Calculated properties

wurtzite indium(III) antimonide, evaluated at temperature T = 300 K / r²SCAN+rVV10 / median MFP of heat-carrying phonons: 160 nm / median group velocity of heat-carrying phonons: 1.8 km/s / κ-weighted median phonon relaxation time: 69 ps
Ruddlesden-Popper Fe2Sr3O6 / PBEsol+U / total (electronic + ionic) dielectric constant: 19.7
NiSiTe (No. 29), evaluated at temperature T = 300 K / r2SCAN meta-GGA (remark: metallic, and in good metals electrons carry most of the heat; the lattice part leaves out scattering by electrons, so may be too high) / lattice contribution to the thermal conductivity along a within one grain of size 100 nm: 5.1 W/(m K) / intragranular κ_lat along the b axis (grain size 100 nm): 3.7 W/(m K) / grain-interior phonon thermal conductivity parallel to c at 100 nm grain size: 6.2 W/(m K)
SnVS3 (Pnma), at 300 K / r²SCAN+rVV10 / median group velocity vg of the heat carriers in the direction of maximum thermal conductivity: 1.6 km/s / median relaxation time of heat-carrying phonons along the highest-κ direction: 4.1 ps